With HSE06 hybrid DFT, we obtain for the N-N pair (NO–NO) in rocksalt magnesium oxide (charge +1, spin 1/2, about D2h symmetry, nucleus: Mg with 5 O at 2.07 to 2.12 Å and 1 N at 2.25 Å, 2.25 Å from the atom with the most spin, mean of 4 alike) (remark: this charge is never the stable one) a ²⁵Mg nuclear quadrupole coupling constant of 3.63 MHz, an EFG asymmetry parameter η of 0.24, a N↑ − N↓ in the atom's Voronoi cell of 0.027 electrons, a s contribution to the site's PAW-sphere spin magnetisation of 0.003 electrons, a l = 1 component of the spin population in the atom's PAW sphere of 0.005 electrons and a d-orbital spin population in the atom's PAW sphere of 0.002 electrons.